Simulation summary

| compound | symmetry | system | method | lattice parameter a [Å] | unit-cell parameter c [Å] | average of the 4 shortest interatomic distances from the doping site [Å] | ΔV/V (per-atom volumes) [%] |
|---|---|---|---|---|---|---|---|
| In2AlP2As | P3m1, trigonal | point defect Cd_{In} (site 1 of 4), sublattice concentration 1/16 | r2SCAN | 4.103 | 20.34 | 2.573 | -0.188 |